Relaxed structures from a DFT study of SiH2CH3 adsorbed on Si-terminated C54-TiSi2(111) precovered with 5.9 I per nm²

They can include metastable forms and reference structures, such as a clean host or a free molecule. Learned potentials proposed many of the starting structures, and made any amorphous part.

A slab (CH5I8Si49Ti24), relaxed in rev-vdW-DF2 with the first 30 atoms held:
87
Lattice="11.8869 0 0 -3.2621 11.4608 0 0 0 25" pbc="T T F"
Si 0.07 2.651 6
Si 6.014 2.651 6
Si 2.945 6.471 6
Si 8.889 6.471 6
Si -0.123 10.292 6
Si 5.82 10.292 6
Si 3.042 1.896 6.934
Si 8.986 1.896 6.934
Si -0.026 5.716 6.934
Si 5.917 5.716 6.934
Si 2.849 9.536 6.934
Si 8.792 9.536 6.934
Ti 5.072 0.384 7.256
Ti 11.016 0.384 7.256
Ti 2.004 4.204 7.256
Ti 7.947 4.204 7.256
Ti -1.065 8.024 7.256
Ti 4.879 8.024 7.256
Ti -0.968 3.448 8.19
Ti 4.975 3.448 8.19
Ti 1.907 7.269 8.19
Ti 7.85 7.269 8.19
Ti -1.162 11.089 8.19
Ti 4.782 11.089 8.19
Si 1.062 1.936 8.512
Si 7.005 1.936 8.512
Si 3.937 5.757 8.512
Si 9.88 5.757 8.512
Si 0.868 9.577 8.512
Si 6.812 9.577 8.512
Si 9.931 1.228 9.437
Si 0.876 5.027 9.442
Si 6.861 5.051 9.436
Si -2.173 8.873 9.43
Si 3.787 8.853 9.432
Si 3.981 1.211 9.451
Si 2.887 3.453 9.7
Si 8.866 3.47 9.721
Si -0.189 7.3 9.718
Si 5.793 7.282 9.716
Si 2.699 11.104 9.712
Si 8.661 11.117 9.736
Si 5.983 2.756 10.532
Si 2.852 6.517 10.48
Si 5.733 10.366 10.504
Si -0.023 2.68 10.599
Si 8.794 6.502 10.57
Si -0.207 10.295 10.643
Ti 2.003 1.131 11.093
Ti 7.946 1.164 11.096
Ti 4.86 4.981 11.074
Ti 1.857 8.774 11.079
Ti 7.729 8.781 11.108
Ti -1.078 4.972 11.153
Ti 7.852 4.279 11.936
Ti 4.931 0.269 11.995
Ti 10.918 0.491 11.983
Ti 1.931 4.148 11.973
Ti 4.797 8.041 11.972
Ti -1.122 8.073 11.988
Si -2.311 10.322 12.145
Si 3.908 2.622 12.215
Si 9.772 2.726 12.162
Si 0.845 6.487 12.22
Si 6.747 6.518 12.152
Si 3.736 10.331 12.235
Si 3.174 6.262 12.815
Si 6.082 10.075 12.848
Si 6.253 2.296 12.879
Si 8.943 6.633 13.104
Si -0.001 2.941 13.171
Si -0.321 10.722 13.267
H 8.179 4.314 13.875
Si 6.896 3.774 14.585
I 0.188 7.637 14.562
I 3.03 3.482 14.672
I 2.767 11.172 14.719
H 5.934 4.871 14.845
I 7.114 11.303 14.844
I 4.394 7.481 14.852
I -0.671 3.553 15.584
I 8.404 6.96 15.625
I -0.986 11.14 15.703
H 8.19 2.107 15.915
C 7.475 2.909 16.139
H 6.602 2.481 16.653
H 7.957 3.65 16.796

A slab (CH5I8Si49Ti24), relaxed in rev-vdW-DF2 with the first 30 atoms held:
87
Lattice="11.8869 0 0 -3.2621 11.4608 0 0 0 25" pbc="T T F"
Si 0.07 2.651 6
Si 6.014 2.651 6
Si 2.945 6.471 6
Si 8.889 6.471 6
Si -0.123 10.292 6
Si 5.82 10.292 6
Si 3.042 1.896 6.934
Si 8.986 1.896 6.934
Si -0.026 5.716 6.934
Si 5.917 5.716 6.934
Si 2.849 9.536 6.934
Si 8.792 9.536 6.934
Ti 5.072 0.384 7.256
Ti 11.016 0.384 7.256
Ti 2.004 4.204 7.256
Ti 7.947 4.204 7.256
Ti -1.065 8.024 7.256
Ti 4.879 8.024 7.256
Ti -0.968 3.448 8.19
Ti 4.975 3.448 8.19
Ti 1.907 7.269 8.19
Ti 7.85 7.269 8.19
Ti -1.162 11.089 8.19
Ti 4.782 11.089 8.19
Si 1.062 1.936 8.512
Si 7.005 1.936 8.512
Si 3.937 5.757 8.512
Si 9.88 5.757 8.512
Si 0.868 9.577 8.512
Si 6.812 9.577 8.512
Si 3.973 1.209 9.429
Si 9.918 1.217 9.444
Si 0.912 5.036 9.441
Si 6.852 5.051 9.438
Si 3.779 8.85 9.431
Si -2.18 8.857 9.424
Si 2.923 3.444 9.718
Si 8.834 3.485 9.714
Si -0.192 7.294 9.709
Si 5.796 7.283 9.718
Si 2.691 11.103 9.707
Si 8.678 11.102 9.724
Si 0.025 2.741 10.524
Si 2.858 6.533 10.494
Si 5.712 10.366 10.5
Si 5.929 2.719 10.58
Si 8.813 6.497 10.645
Si -0.218 10.273 10.627
Ti 2.003 1.123 11.096
Ti 7.941 1.18 11.136
Ti -1.049 4.984 11.077
Ti 4.842 4.969 11.079
Ti 1.841 8.78 11.085
Ti 7.701 8.788 11.088
Ti 4.942 0.308 11.976
Ti 10.929 0.404 11.964
Ti 1.968 4.191 11.981
Ti 7.916 4.25 11.994
Ti -1.156 8.025 11.976
Ti 4.788 8.046 11.963
Si 9.904 2.678 12.119
Si 6.75 6.477 12.146
Si -2.3 10.275 12.145
Si 3.94 2.644 12.155
Si 0.84 6.487 12.206
Si 3.718 10.333 12.194
Si 3.203 6.243 12.834
Si 0.406 2.348 12.857
Si 6.048 10.083 12.852
Si 6.278 2.332 12.992
Si 8.748 7.018 13.243
Si -0.276 10.665 13.234
I 9.489 4.043 14.441
I 0.127 7.561 14.579
H 6.421 5.029 14.735
I 2.832 11.291 14.714
I 7.088 11.373 14.847
I 1.486 3.619 14.856
I 4.306 7.459 14.855
Si 5.947 3.64 14.992
H 4.453 3.68 15.089
I 8.202 7.515 15.702
I -0.915 11.159 15.676
H 7.644 2.473 16.454
C 6.662 2.944 16.59
H 5.97 2.199 17.006
H 6.769 3.772 17.308

A slab (CH5I8Si49Ti24), relaxed in rev-vdW-DF2 with the first 30 atoms held:
87
Lattice="11.8869 0 0 -3.2621 11.4608 0 0 0 25" pbc="T T F"
Si 0.07 2.651 6
Si 6.014 2.651 6
Si 2.945 6.471 6
Si 8.889 6.471 6
Si -0.123 10.292 6
Si 5.82 10.292 6
Si 3.042 1.896 6.934
Si 8.986 1.896 6.934
Si -0.026 5.716 6.934
Si 5.917 5.716 6.934
Si 2.849 9.536 6.934
Si 8.792 9.536 6.934
Ti 5.072 0.384 7.256
Ti 11.016 0.384 7.256
Ti 2.004 4.204 7.256
Ti 7.947 4.204 7.256
Ti -1.065 8.024 7.256
Ti 4.879 8.024 7.256
Ti -0.968 3.448 8.19
Ti 4.975 3.448 8.19
Ti 1.907 7.269 8.19
Ti 7.85 7.269 8.19
Ti -1.162 11.089 8.19
Ti 4.782 11.089 8.19
Si 1.062 1.936 8.512
Si 7.005 1.936 8.512
Si 3.937 5.757 8.512
Si 9.88 5.757 8.512
Si 0.868 9.577 8.512
Si 6.812 9.577 8.512
Si 3.965 1.23 9.421
Si 9.887 1.225 9.45
Si 0.891 5.024 9.432
Si 6.852 5.032 9.431
Si -2.144 8.859 9.427
Si 3.804 8.835 9.467
Si 2.895 3.483 9.715
Si 8.859 3.485 9.72
Si -0.172 7.257 9.693
Si 2.698 11.122 9.679
Si 8.627 11.133 9.732
Si 5.806 7.296 9.759
Si 5.905 2.7 10.483
Si 8.736 6.507 10.485
Si -0.204 10.383 10.482
Si -0.022 2.651 10.644
Si 2.848 6.512 10.58
Si 5.785 10.35 10.684
Ti 1.726 8.765 11.034
Ti 2.043 1.158 11.094
Ti -1.109 4.987 11.078
Ti 4.898 4.995 11.142
Ti 7.821 8.815 11.117
Ti 7.928 1.177 11.216
Si 3.657 10.296 11.933
Ti 4.991 0.425 11.956
Ti 1.821 4.088 11.966
Ti 7.865 4.31 11.964
Ti 4.667 7.978 12.002
Ti -1.046 8.053 11.96
Ti 10.923 0.395 12.054
Si 9.831 2.759 12.09
Si 0.871 6.437 12.104
Si 3.888 2.699 12.191
Si -2.186 10.324 12.177
Si 6.727 6.605 12.264
Si 6.179 2.586 12.836
Si 9.064 6.471 12.842
Si 0.18 10.125 12.811
Si 3.217 5.92 12.98
Si 6.478 9.231 13.248
Si -0.095 3.037 13.305
H 4.234 8.617 13.85
I 8.82 0.328 13.994
I 0.691 0.159 14.521
Si 3.164 7.665 14.495
H 1.849 8.352 14.491
I 3.012 3.744 14.791
I -1.173 7.393 14.812
I 7.258 3.818 14.887
I 1.603 11.351 14.864
I 7.067 8.609 15.632
I -0.772 3.46 15.751
C 3.685 7.223 16.241
H 4.594 6.609 16.257
H 2.861 6.659 16.704
H 3.863 8.138 16.825

A slab (CH5I8Si49Ti24), relaxed in rev-vdW-DF2 with the first 30 atoms held:
87
Lattice="11.8869 0 0 -3.2621 11.4608 0 0 0 25" pbc="T T F"
Si 0.07 2.651 6
Si 6.014 2.651 6
Si 2.945 6.471 6
Si 8.889 6.471 6
Si -0.123 10.292 6
Si 5.82 10.292 6
Si 3.042 1.896 6.934
Si 8.986 1.896 6.934
Si -0.026 5.716 6.934
Si 5.917 5.716 6.934
Si 2.849 9.536 6.934
Si 8.792 9.536 6.934
Ti 5.072 0.384 7.256
Ti 11.016 0.384 7.256
Ti 2.004 4.204 7.256
Ti 7.947 4.204 7.256
Ti -1.065 8.024 7.256
Ti 4.879 8.024 7.256
Ti -0.968 3.448 8.19
Ti 4.975 3.448 8.19
Ti 1.907 7.269 8.19
Ti 7.85 7.269 8.19
Ti -1.162 11.089 8.19
Ti 4.782 11.089 8.19
Si 1.062 1.936 8.512
Si 7.005 1.936 8.512
Si 3.937 5.757 8.512
Si 9.88 5.757 8.512
Si 0.868 9.577 8.512
Si 6.812 9.577 8.512
Si 3.944 1.209 9.441
Si 9.926 1.232 9.434
Si 6.854 5.032 9.431
Si 0.894 5.054 9.431
Si 3.783 8.85 9.445
Si -2.154 8.868 9.433
Si 2.88 3.485 9.717
Si 8.862 3.462 9.717
Si -0.161 7.299 9.734
Si 5.766 7.283 9.714
Si 2.692 11.095 9.7
Si 8.666 11.116 9.722
Si 5.925 2.695 10.481
Si 8.798 6.538 10.503
Si 5.792 10.393 10.523
Si -0.026 2.683 10.569
Si 2.872 6.478 10.645
Si -0.213 10.322 10.605
Ti 7.935 1.154 11.081
Ti -1.091 4.96 11.11
Ti 4.931 4.952 11.085
Ti 1.811 8.77 11.087
Ti 7.749 8.795 11.083
Ti 1.989 1.155 11.15
Ti 4.985 0.33 11.974
Ti 10.921 0.47 11.956
Ti 7.866 4.224 11.967
Ti 1.952 4.259 11.989
Ti 4.743 7.923 11.998
Ti -1.161 8.131 11.99
Si 0.762 6.503 12.135
Si -2.305 10.362 12.125
Si 3.912 2.669 12.211
Si 9.805 2.697 12.163
Si 3.705 10.273 12.215
Si 6.8 6.514 12.258
Si 6.241 2.447 12.818
Si 9.148 6.263 12.848
Si 6.026 9.989 12.853
Si 0.124 2.811 13.098
Si -0.231 10.627 13.19
Si 2.741 6.921 13.264
H 11.311 0.509 13.917
I 3.284 3.835 14.552
Si 7.241 10.858 14.646
I 5.81 7.306 14.724
I 2.847 11.157 14.661
I -1.66 7.465 14.841
I 7.528 3.61 14.852
H 8.226 9.795 14.977
I -0.386 3.286 15.588
I -0.869 11.242 15.613
I 2.087 7.347 15.7
H 8.965 0.932 15.861
C 9.605 0.082 16.131
H 5.723 10.746 16.569
H 10.346 0.414 16.873

A slab (CH5I8Si49Ti24), relaxed in rev-vdW-DF2 with the first 30 atoms held:
87
Lattice="11.8869 0 0 -3.2621 11.4608 0 0 0 25" pbc="T T F"
Si 0.07 2.651 6
Si 6.014 2.651 6
Si 2.945 6.471 6
Si 8.889 6.471 6
Si -0.123 10.292 6
Si 5.82 10.292 6
Si 3.042 1.896 6.934
Si 8.986 1.896 6.934
Si -0.026 5.716 6.934
Si 5.917 5.716 6.934
Si 2.849 9.536 6.934
Si 8.792 9.536 6.934
Ti 5.072 0.384 7.256
Ti 11.016 0.384 7.256
Ti 2.004 4.204 7.256
Ti 7.947 4.204 7.256
Ti -1.065 8.024 7.256
Ti 4.879 8.024 7.256
Ti -0.968 3.448 8.19
Ti 4.975 3.448 8.19
Ti 1.907 7.269 8.19
Ti 7.85 7.269 8.19
Ti -1.162 11.089 8.19
Ti 4.782 11.089 8.19
Si 1.062 1.936 8.512
Si 7.005 1.936 8.512
Si 3.937 5.757 8.512
Si 9.88 5.757 8.512
Si 0.868 9.577 8.512
Si 6.812 9.577 8.512
Si 3.989 1.225 9.435
Si 9.919 1.227 9.44
Si 6.837 5.016 9.418
Si 0.916 5.056 9.426
Si 3.769 8.844 9.434
Si -2.151 8.865 9.431
Si 2.924 3.473 9.743
Si 8.831 3.467 9.724
Si -0.153 7.303 9.725
Si 5.763 7.277 9.675
Si 2.739 11.12 9.706
Si 8.659 11.112 9.737
Si 0.037 2.78 10.518
Si 8.805 6.551 10.5
Si 5.728 10.36 10.533
Si 2.803 6.498 10.607
Si -0.228 10.336 10.562
Si 5.974 2.677 10.731
Ti 4.861 5 11.023
Ti 2.01 1.163 11.115
Ti -1.076 5.008 11.083
Ti 1.767 8.799 11.149
Ti 7.763 8.806 11.078
Ti 8.001 1.145 11.169
Ti 4.99 0.383 11.903
Ti 7.873 4.177 12.018
Ti 1.921 4.309 11.995
Ti 4.759 7.877 11.964
Ti -1.18 8.095 11.974
Ti 10.918 0.306 12.101
Si 6.822 6.484 12.104
Si 3.723 10.192 12.105
Si 3.922 2.714 12.167
Si 9.948 2.709 12.206
Si 0.762 6.54 12.163
Si -2.178 10.377 12.177
Si 0.385 2.36 12.869
Si 9.106 6.268 12.859
Si 6.044 9.958 12.921
H 7.933 1.454 13.107
Si 0.07 10.315 13.098
Si 2.834 6.793 13.234
Si 5.728 3.651 13.334
Si 6.976 0.387 13.708
H 5.494 0.919 13.68
I 9.054 3.575 14.71
I 1.44 3.677 14.817
I -1.764 7.588 14.83
I 5.865 8.06 14.79
I 11.341 0.058 14.914
C 7.309 0.199 15.536
I 0.081 10.806 15.622
H 8.387 0.108 15.726
I 5.224 4.222 15.742
I 2.209 7.277 15.666
H 3.526 10.76 15.896
H 6.916 1.081 16.064

A slab (I8Si48Ti24), relaxed in rev-vdW-DF2 with the first 30 atoms held:
80
Lattice="11.8869 0 0 -3.2621 11.4608 0 0 0 25" pbc="T T F"
Si 0.07 2.651 6
Si 6.014 2.651 6
Si 2.945 6.471 6
Si 8.889 6.471 6
Si -0.123 10.292 6
Si 5.82 10.292 6
Si 3.042 1.896 6.934
Si 8.986 1.896 6.934
Si -0.026 5.716 6.934
Si 5.917 5.716 6.934
Si 2.849 9.536 6.934
Si 8.792 9.536 6.934
Ti 5.072 0.384 7.256
Ti 11.016 0.384 7.256
Ti 2.004 4.204 7.256
Ti 7.947 4.204 7.256
Ti -1.065 8.024 7.256
Ti 4.879 8.024 7.256
Ti -0.968 3.448 8.19
Ti 4.975 3.448 8.19
Ti 1.907 7.269 8.19
Ti 7.85 7.269 8.19
Ti -1.162 11.089 8.19
Ti 4.782 11.089 8.19
Si 1.062 1.936 8.512
Si 7.005 1.936 8.512
Si 3.937 5.757 8.512
Si 9.88 5.757 8.512
Si 0.868 9.577 8.512
Si 6.812 9.577 8.512
Si 3.967 1.224 9.428
Si 0.9 5.029 9.438
Si 6.849 5.025 9.438
Si 3.806 8.844 9.448
Si -2.154 8.86 9.439
Si 9.892 1.227 9.46
Si 2.901 3.485 9.72
Si 8.864 3.489 9.726
Si -0.165 7.259 9.705
Si 5.806 7.282 9.705
Si 2.714 11.106 9.705
Si 8.624 11.13 9.74
Si 5.917 2.707 10.505
Si 8.74 6.512 10.492
Si -0.212 10.374 10.491
Si 0.002 2.676 10.642
Si 2.811 6.466 10.565
Si 5.757 10.332 10.675
Ti 1.75 8.764 11.032
Ti 2.045 1.167 11.112
Ti -1.091 5 11.101
Ti 4.89 4.995 11.126
Ti 7.799 8.816 11.143
Ti 7.931 1.161 11.235
Ti 4.677 7.958 11.841
Ti 4.999 0.401 11.965
Ti 1.878 4.16 11.994
Ti 7.858 4.289 11.983
Ti -1.081 8.061 11.955
Si 3.688 10.239 12.048
Ti 10.908 0.38 12.074
Si 9.857 2.767 12.092
Si 3.901 2.701 12.178
Si 0.864 6.493 12.177
Si 6.721 6.598 12.232
Si -2.189 10.334 12.205
Si 0.191 10.081 12.825
Si 6.195 2.532 12.862
Si 9.043 6.456 12.853
Si 3.13 6.306 13.009
Si -0.024 2.996 13.283
Si 6.281 9.205 13.29
I 8.829 0.365 14.023
I 0.645 0.073 14.569
I 3.033 4.208 14.799
I -1.312 7.42 14.825
I 7.26 3.81 14.881
I 1.6 11.111 14.867
I -0.72 3.44 15.72
I 6.755 8.491 15.661
